Simulation summary

We ran r2SCAN shifted to the HSE06 gap on K2Ga2Sb2O7 [P-3m1] and found that its direct optical absorption onset E_onset at 1 μm⁻¹ is 4.70 eV, its computed absorption onset relative to the band gap is 0.27 eV, its direct optical absorption onset E_onset at 10 μm⁻¹ is 4.83 eV, its coefficient of direct absorption for 589 nm light is 0.00 per μm and its ideal PCE at 0.5 μm absorber thickness (direct transitions only) is 0.0 %.
When the 119Sn Mössbauer parameters of Ba2AuSn intermetallic [P2_1/m] is calculated with r2SCAN, the Sn Mössbauer shift δ (w.r.t. CaSnO3 or SnO2) is 1.99 mm/s, the tin quadrupole splitting Δ is 1.02 mm/s, the V_zz(Sn) is -12.3 ×10²¹ V/m² and the asymmetry parameter of the electric field gradient at Sn is 0.13.
When Rh3SnBi2 [Cmcm] is calculated with r2SCAN, the volume-normalised absorption cross-section of a small spherical particle in water over 400–700 nm is 19 μm²/μm³ and the volume-normalised absorption cross-section of a small spherical particle in water over 700–1350 nm is 5.5 μm²/μm³.
When Na2CrRh2Se6 [C2/m] is calculated with r2SCAN, the saturation magnetization is 0.11 T and the spin polarization of the density of states at the Fermi level is 26 %.
When RbIn(SeO4)2 [R-3] is calculated with r2SCAN, the hole effective mass m_h* in the (001) plane is 5.6 mₑ and the effective mass of holes in the c direction is 3.6 mₑ.
When CuAl intermetallic [Pmma] is calculated with r2SCAN (remark: metallic, and in good metals electrons carry most of the heat), the bulk-to-shear modulus ratio is 1.93, the longitudinal speed of sound is 6.24 km/s, the transverse sound velocity is 3.45 km/s, the average elastic wave velocity v_m is 3.85 km/s, the Debye temperature θ_D is 487 K and the κ_L,min is 1.3 W/(m K).
We ran r2SCAN on stolzite (PbWO4) and found that its m_e* is 1.10 mₑ.
We ran r2SCAN on PdAgAu intermetallic [I4mm] and found that its average Bader volume of Pd is 15.9 Å^3, its average Bader volume of Ag is 15.6 Å^3 and its average Bader volume of Au is 17.9 Å^3.
When the lithium molybdenum oxide Li2Mo4O13 [P-1] is calculated with r2SCAN shifted to the HSE06 gap, the n(589 nm) at 5° from the a axis is 2.14, the index of refraction at 589 nm for light polarized 13° from the c-axis is 2.17 and the 589 nm refractive index along an indicatrix axis inclined at 35° to b is 2.22.
We ran r2SCAN+rVV10 on the strontium protactinium scandium antimonide Sr2PaScSb4 [P2/m] and found that its energy above the convex hull is 21 meV/atom, its cohesive energy is 4.33 eV atom⁻¹, its crystal density is 6.09 g/cm3 and its DFT+SOC formation energy is -1.076 eV atom⁻¹.
We ran r2SCAN+rVV10 on PtO2(O2) [C2/m] and found that its hole density-of-states effective mass is 16 mₑ, its effective DOS N_v (T = 300 K) is 1.6e+21 cm⁻³ and its spacing between the uppermost valence band and the next one of like spin is 0.19 eV.
When K2ZnPH [P2_1/m] is calculated with r2SCAN + spin-orbit coupling, the VB spin splitting is 0.00 meV, the spin-splitting coefficient α_VB is 0.00 eV Å, the conduction-band spin splitting Δ_c is 0.00 meV and the k-linear conduction-band spin-splitting coefficient is 0.00 eV Å.
We ran r2SCAN+rVV10 on Sn4Te3S [Pmn2_1] and found that its electron effective mass along a is 0.16 mₑ, its effective electron mass in the c direction is 0.29 mₑ and its effective mass of electrons along the crystallographic b axis is 0.42 mₑ.
We ran r2SCAN on the lanthanum copper silicide La3Cu2Si4 [C2/m] and found that its CIELAB lightness L* is 72, its CIELAB a* is 1, its colour coordinate b* is 2 and its CIELAB chroma is 2.
We ran r2SCAN on Hf2RuGa3 intermetallic [P6_3/mmc] and found that its gallium 4p occupation number per atom is 2.3 and its mean energy of the filled gallium 4p states measured from the Fermi level is -4.09 eV.
When Ca2YAu3 intermetallic [Cmmm] is calculated with r2SCAN, the interband imaginary permittivity ε″ at 0.5 eV is 75, the interband imaginary permittivity ε″ at 0.75 eV is 36, the interband imaginary permittivity ε″ at 1 eV is 15, the interband imaginary permittivity ε″ at 1.25 eV is 8.1, the interband imaginary permittivity ε″ at 1.5 eV is 5.9 and the interband imaginary permittivity ε″ at 2 eV is 3.6.
When NaBe2GaF8 [C2/m] is calculated with r2SCAN, the V/N is 11.8 Å³/atom.
We ran r2SCAN on half-Heusler ErPtBi and found that its average Bader volume of Er is 16.5 Å^3, its average Bader volume of Pt is 27.3 Å^3 and its average Bader volume of Bi is 29.8 Å^3.
When Ca8As5S [I-4] is calculated with r2SCAN+rVV10, the unscreened free-carrier plasma energy ħω_p is 1.65 eV, the first (lowest) plasmon energy is 14.38 eV, the solar energy absorption of an opaque layer is 74 %, the daylight transmission at 10 nm thickness is 76 %, the width of the hyperbolic frequency range is 0.00 eV and the average imaginary part of the interband relative permittivity (800–2500 nm) is 4.4.
We ran r2SCAN on the tantalum molybdenum boride Ta3Mo2B6 [Cmmm] and found that its density of states at the Fermi level is 0.37 per eV per atom.
When ZnV2O2F8 [P-1] is calculated with r2SCAN+rVV10, the average Bader volume of Zn is 8.3 Å^3, the average Bader volume of V is 6.4 Å^3, the average Bader volume of O is 17.6 Å^3 and the average Bader volume of F is 13.5 Å^3.
When C10H10MnN4O10 [P2_1/c] is calculated with r2SCAN+rVV10, the ΔH_f is -0.75 eV atom⁻¹.
When Y4Mg3Au intermetallic [P4/mmm] is calculated with r2SCAN, the DOS at E_F with SOC is 0.71 per eV per atom.
We ran r2SCAN on Er6Zn23Ge [Fm-3m] and found that its G is 46.8 GPa, its Young's modulus is 119 GPa, its Poisson's ratio is 0.27, its crystal density is 8.55 g/cm3, its bulk modulus B is 88.0 GPa and its universal anisotropy index A^U is 0.35.